When Al2InGaSb4 [P-42m] is calculated with PET-OMAD-S (machine-learned potential), the Voigt–Reuss–Hill shear modulus is 26.24 GPa, the VRH Young's modulus is 66.74 GPa, the highest Γ-point phonon frequency of the simulation cell is 313.0 cm⁻¹, the formation energy referenced to the P-43m phases of Al$_{3}$InSb$_{4}$ and InGa$_{3}$Sb$_{4}$ is 1.923 meV per atom, the ν (Hill average) is 0.272 and the Vickers hardness (empirical model) is 3.962 GPa.
We ran MACE-MPA-0 (machine-learned potential) on BiRuO3 [R3c] and found that its Voigt–Reuss–Hill shear modulus is 36.33 GPa, its VRH Young's modulus is 99.26 GPa, its C$_{11}$ is 211.5 GPa, its C$_{12}$ is 155.1 GPa, its C$_{13}$ is 92.66 GPa and its C$_{33}$ is 116.0 GPa.
We ran GGA-PBE on ordered Mg$_{0.4}$Zn$_{0.6}$O [Imm2] and found that its Voigt–Reuss–Hill shear modulus is 42.94 GPa, its VRH Young's modulus is 115.4 GPa and its ν (Hill average) is 0.343.
When ordered Sc$_{0.5}$In$_{0.5}$N [Pmmn] is calculated with PET-OMat-S+D3(BJ) (machine-learned potential), the Voigt–Reuss–Hill shear modulus is 110.0 GPa, the VRH Young's modulus is 274.4 GPa, the ν (Hill average) is 0.247, the speed of sound (longitudinal, polycrystalline) is 7.091 km s⁻¹, the aggregate shear-wave velocity V$_{S}$ is 4.109 km s⁻¹ and the elastic-constant Debye temperature T$_{D}$ is 593.6 K.
When RhIrO$_{4}$ [Cmmm] is calculated with MACE-MPA-0 (machine-learned potential), the Voigt–Reuss–Hill shear modulus is 73.42 GPa and the VRH Young's modulus is 198.1 GPa.
We ran PET-OMat-S (machine-learned potential) on RhNiPb4 [I422] and found that its Voigt–Reuss–Hill shear modulus is 20.99 GPa, its VRH Young's modulus is 57.19 GPa, its C$_{11}$ is 102.9 GPa, its C$_{12}$ is 53.62 GPa, its C$_{13}$ is 50.79 GPa and its C$_{33}$ is 105.9 GPa.
We ran PET-OMat-S (machine-learned potential) on GaAlNP [Pmn2$_{1}$] and found that its Voigt–Reuss–Hill shear modulus is 60.51 GPa, its VRH Young's modulus is 152.1 GPa, its ν (Hill average) is 0.257, its Vickers hardness (empirical model) is 9.136 GPa, its speed of sound (longitudinal, polycrystalline) is 7.012 km s⁻¹ and its aggregate shear-wave velocity V$_{S}$ is 4.013 km s⁻¹.
We ran MACE-MPA-0 (machine-learned potential) on Hf$_{2}$ZrTi$_{3}$N$_{6}$ [P2/m] and found that its Voigt–Reuss–Hill shear modulus is 133.8 GPa, its VRH Young's modulus is 343.0 GPa and its ν (Hill average) is 0.281.
We ran GGA-PBEsol on ordered Sn$_{0.5}$SiGe$_{1.5}$N$_{4}$ [Pm] and found that its Voigt–Reuss–Hill shear modulus is 74.00 GPa, its VRH Young's modulus is 189.4 GPa, its highest Γ-point phonon frequency of the simulation cell is 956.3 cm⁻¹ and its formation energy referenced to the Pm phases of Si$_{3}$Ge$_{3}$N$_{8}$ and Sn$_{3}$Ge$_{3}$N$_{8}$ is 62.63 meV per atom.
When Tl$_{2}$VCS [P-6m2] is calculated with PET-OMat-S (machine-learned potential), the Voigt–Reuss–Hill shear modulus is 25.08 GPa, the VRH Young's modulus is 66.26 GPa, the C$_{11}$ is 116.4 GPa, the C$_{12}$ is 65.52 GPa, the C$_{13}$ is 19.24 GPa and the C$_{33}$ is 119.7 GPa.
When ordered YSc$_{0.5}$In$_{1.5}$AlN$_{4}$ [Pm] is calculated with PET-MAD-S 1.6 (machine-learned potential), the Voigt–Reuss–Hill shear modulus is 99.69 GPa, the VRH Young's modulus is 254.8 GPa, the highest Γ-point phonon frequency of the simulation cell is 668.2 cm⁻¹, the formation energy referenced to the R3m phases of YSc$_{2}$AlN$_{4}$ and YIn$_{2}$AlN$_{4}$ is 11.13 meV per atom, the ν (Hill average) is 0.278 and the speed of sound (longitudinal, polycrystalline) is 7.094 km s⁻¹.
When YGaAlN$_{3}$ [Cm] is calculated with SevenNet-0 (machine-learned potential), the Voigt–Reuss–Hill shear modulus is 61.15 GPa, the VRH Young's modulus is 161.5 GPa, the ν (Hill average) is 0.320, the speed of sound (longitudinal, polycrystalline) is 6.930 km s⁻¹, the aggregate shear-wave velocity V$_{S}$ is 3.564 km s⁻¹ and the elastic-constant Debye temperature T$_{D}$ is 504.3 K.
We ran SevenNet-0 (machine-learned potential) on Hf$_{2}$CO [R-3m] and found that its Voigt–Reuss–Hill shear modulus is 80.72 GPa, its VRH Young's modulus is 214.9 GPa, its C$_{11}$ is 347.0 GPa, its C$_{12}$ is 165.9 GPa, its C$_{13}$ is 154.4 GPa and its C$_{33}$ is 280.5 GPa.
We ran EAM (force field) on MgAg$_{2}$ [Fd-3m] and found that its Voigt–Reuss–Hill shear modulus is 27.38 GPa, its VRH Young's modulus is 73.60 GPa, its C$_{11}$ is 105.9 GPa, its C$_{12}$ is 64.87 GPa, its C$_{44}$ is 33.20 GPa and its highest Γ-point phonon frequency of the simulation cell is 232.7 cm⁻¹.
We ran PET-MAD-S 1.6 (machine-learned potential) on ordered AlIn$_{0.5}$Ga$_{1.5}$AsN$_{2}$ [P1] and found that its Voigt–Reuss–Hill shear modulus is 71.39 GPa, its VRH Young's modulus is 181.3 GPa, its highest Γ-point phonon frequency of the simulation cell is 690.5 cm⁻¹, its formation energy referenced to the P31m phases of Al$_{2}$InGa$_{3}$As$_{6}$ and Al$_{2}$InGa$_{3}$N$_{6}$ is 203.2 meV per atom, its ν (Hill average) is 0.270 and its speed of sound (longitudinal, polycrystalline) is 6.436 km s⁻¹.
When ordered SbSBr$_{0.5}$I$_{0.5}$ [Pmn2$_{1}$] is calculated with PET-OMat-S+D3(BJ) (machine-learned potential), the Voigt–Reuss–Hill shear modulus is 11.57 GPa, the VRH Young's modulus is 29.55 GPa and the ν (Hill average) is 0.277.
We ran MACE-MPA-0 (machine-learned potential) on ordered Na$_{0.5}$Li$_{0.5}$TiO$_{2}$ [C2/m] and found that its Voigt–Reuss–Hill shear modulus is 66.54 GPa and its VRH Young's modulus is 171.0 GPa.
When WGeSi [Cmcm] is calculated with PET-OMat-S (machine-learned potential), the Voigt–Reuss–Hill shear modulus is 137.0 GPa and the VRH Young's modulus is 330.8 GPa.
We ran MACE-MPA-0 (machine-learned potential) on BaSrBiSb$_{5}$ [P4/mmm] and found that its Voigt–Reuss–Hill shear modulus is 9.59 GPa, its VRH Young's modulus is 26.80 GPa, its C$_{11}$ is 54.93 GPa, its C$_{12}$ is 38.45 GPa, its C$_{13}$ is 38.35 GPa and its C$_{33}$ is 52.61 GPa.
We ran PET-MAD-S 1.6 (machine-learned potential) on ordered AlAs$_{0.25}$P$_{0.5}$Sb$_{0.25}$ [Amm2] and found that its Voigt–Reuss–Hill shear modulus is 38.38 GPa, its VRH Young's modulus is 96.68 GPa, its highest Γ-point phonon frequency of the simulation cell is 408.2 cm⁻¹, its formation energy referenced to the Amm2 phases of Al$_{4}$As$_{3}$Sb and Al$_{4}$P$_{3}$Sb is -0.270 meV per atom, its ν (Hill average) is 0.260 and its Vickers hardness (empirical model) is 5.795 GPa.
We ran MACE-MPA-0 (machine-learned potential) on K2Pt4Se3S3 [Cm] and found that its Voigt–Reuss–Hill shear modulus is 14.35 GPa and its VRH Young's modulus is 36.87 GPa.
When litharge (lead(II) oxide) is calculated with PBE+D3(BJ), the Voigt–Reuss–Hill shear modulus is 11.72 GPa, the VRH Young's modulus is 31.01 GPa, the C$_{11}$ is 64.71 GPa, the C$_{12}$ is 63.96 GPa, the C$_{13}$ is 15.46 GPa and the C$_{33}$ is 21.15 GPa.
We ran SevenNet-0 (machine-learned potential) on ordered Na$_{0.25}$Li$_{0.75}$I [Pm-3m] and found that its Voigt–Reuss–Hill shear modulus is 8.29 GPa, its VRH Young's modulus is 21.31 GPa, its highest Γ-point phonon frequency of the simulation cell is 145.3 cm⁻¹, its formation energy referenced to the Fm-3m phases of NaI and LiI is 16.60 meV per atom, its ν (Hill average) is 0.286 and its speed of sound (longitudinal, polycrystalline) is 2.658 km s⁻¹.
We ran SevenNet-0 (machine-learned potential) on Sc2Ga2SiO8 [C2/m] and found that its Voigt–Reuss–Hill shear modulus is 54.55 GPa, its VRH Young's modulus is 145.9 GPa, its ν (Hill average) is 0.337, its speed of sound (longitudinal, polycrystalline) is 7.035 km s⁻¹, its aggregate shear-wave velocity V$_{S}$ is 3.488 km s⁻¹ and its elastic-constant Debye temperature T$_{D}$ is 524.4 K.